DFT results

At the rev-vdW-DF2 level, the reaction AlH(acac)* → AlH* + acac* on Al/Cu-terminated θ-CuAl2(101) (acac: acetylacetonate) shows an Al–O distance in the transition state, breaking bond of 2.75 Å, a transition-state imaginary-mode wavenumber with immobile slab atoms, sign dropped of 46 cm⁻¹, a net Bader charge on the adsorbate in the activated complex of -0.61 e and a zero-point energy contribution to the forward activation barrier of -0.05 eV.

At the rev-vdW-DF2 level, the reaction Al(CH3CH(CH2)CH3)(acac)* → Al(CH3CH(CH2)CH3)* + acac* on Al-terminated Ni2Al3(10-11) (acac: acetylacetonate) shows an Al–O distance in the transition state, breaking bond of 3.26 Å, a transition-state imaginary-mode wavenumber with immobile slab atoms, sign dropped of 50 cm⁻¹ and a zero-point energy contribution to the forward activation barrier of 0.02 eV.